Simulation summary

ordered AlP$_{0.4}$Sb$_{0.6}$ (I$\bar{4}$m2) | optB86b-vdW | computed band gap 0.72 eV
intermetallic LuAu$_{4}$Sn (P6/mmm) | r²SCAN+SOC | computed band gap 0.00 eV
BaHfSb$_{2}$O$_{8}$ (C2/m), keeping the BaHfAs$_{2}$O$_{8}$ lattice | GW (G0W0 from r²SCAN) | computed band gap 4.70 eV
TaNb7 (P4/mmm), on the lattice of TaW7 | DFT-LDA | computed band gap 0.00 eV
ordered AgIn$_{0.5}$Ga$_{0.5}$Se$_{0.5}$Te$_{1.5}$ (P1) | r2SCAN meta-GGA | computed band gap 0.63 eV
barium cadmium oxide BaCdO$_{2}$ (Pnma) | HISS | computed band gap 2.95 eV
La$_{2}$Zr$_{2}$O$_{5}$Te$_{2}$ (I4/mmm), pressure: 9 GPa | CAM-B3LYP | computed band gap 4.10 eV
intermetallic Sc$_{2}$ZnIn (P4/mmm), +6.75% [100]/[001] shear strain | r²SCAN+SOC | computed band gap 0.00 eV
intermetallic WIr$_{2}$In (P4/mmm) | HSE06 hybrid DFT | computed band gap 0.00 eV
c-In$_{2}$O$_{3}$, -1.2% (001) biaxial strain | HSE06 hybrid DFT | computed band gap 2.66 eV; vs experimental value: unstrained In2O3 (bixbyite, Ia-3): band gap 2.9 eV (direct)
CdAlGaSe3Te (P1), +3% biaxial strain in the (100) plane | HSE06 hybrid DFT | computed band gap 2.39 eV
intermetallic HfTaGa (Ima2) | r²SCAN-L | computed band gap 0.00 eV
VRhSn (F-43m), on the lattice of TaRhSn | DFT (PBEsol) | computed band gap 0.37 eV
gallium aluminum phosphide Ga$_{2}$Al$_{5}$P$_{7}$ (R3m), keeping the Ga$_{2}$Al$_{5}$As$_{7}$ lattice | DD-RSH-CAM+SOC | computed band gap 2.39 eV
Ga$_{2}$Al$_{2}$N$_{3}$P (P3m1), pressure: 5 GPa | r2SCAN meta-GGA | computed band gap 0.00 eV
Sc3Ru2Al (P4/mmm) | PBEsol+DMFT | computed band gap 0.00 eV